First-principles data

formula  space group  system  functional  remark  result
tantalum nitride  #187  dissolved Au, chemical potentials bounded by the elemental phases or spontaneous vacancy formation, competing compounds not considered  PBEsol on r²SCAN geometries  the same calculation in r2SCAN missed its lab check; may not be converged with the cell's size; this route is in doubt  equilibrium activation energy Q for diffusion via N vacancies in the Ta-rich limit, measured from its lowest-energy site 8.94 eV; equilibrium activation energy for diffusion by the N vacancy mechanism, relative to its most stable site (N-rich limit) 16.95 eV
beta-Ga2O3  C2/m  Li on Ga's site, charge +1, at a 4-fold site of Ga, Cs symmetry, atom: the defect's Li, with 4 O as neighbours  DFT-r2SCAN  the ground state's spin is unsure  Einstein frequency along the stiffest axis (all other atoms fixed) 556 cm⁻¹; middle principal Einstein frequency of the atom with the rest of the lattice held fixed 505 cm⁻¹; lowest principal Einstein frequency of the atom with the rest of the lattice held fixed 434 cm⁻¹
monoclinic hafnium oxide  -  vacancy–lutetium defect pair (VO–LuHf), charge 0, spin 1/2, on the O site with 3 Hf at a mean 2.08 Å, about C1 symmetry, nucleus: O with 3 Hf at 2.04 to 2.17 Å, 3.73 Å from the atom with the most spin  DD-PBE0 on HSE06 geometries  -  a_iso(¹⁷O) -8.75 MHz; electron–nuclear dipolar coupling constant T for ¹⁷O (A∥ = A_iso + 2T) -1.58 MHz; eQV_zz/h at the ¹⁷O nucleus 1.14 MHz; spin density integrated over the atom's Voronoi cell 0.037 electrons
gas-phase formation of Ta(NH2)2Cl3 and HCl from Ta(NH2)Cl4 and NH3 by protonolysis  -  -  CCSD(T)//ωB97X-D3(BJ)  the same calculation in ωB97M-V missed its lab check on activation energies; its basis overbinds saddles with such heavy atoms, so the barrier is probably too low  singlet TS enthalpy relative to isolated reactants (T = 298 K) 42.1 kJ/mol